Calculated properties

| Compound | Symmetry | Case | Method | Result | expt. |
|---|---|---|---|---|---|
| rhombohedral Bi2Se3 | R-3m | - | the study of doping limits (r²SCAN+rVV10, against HSE06's band edges) | n-type doping limit below the CBM -0.31 eV; p-type doping limit above the VBM -0.11 eV | - |
| V2Zn3TeO10 | P2_1/c | - | r2SCAN | mass density 4.48 g/cc; energy above the convex hull of competing phases -7 meV/atom; cohesive energy 4.74 eV per atom | V2Zn3TeO10 (monoclinic): density 4.447 g/cm³ (from X-ray cell) |
| perovskite YTiO3 | Pnma | (100) surface | r2SCAN | r²SCAN adsorption energy E_ads of molecularly adsorbed H2 -0.12 eV | - |
| Rh2Sm3Ge3 | Cmcm | - | r2SCAN | volume per atom 20.9 Å^3/atom | - |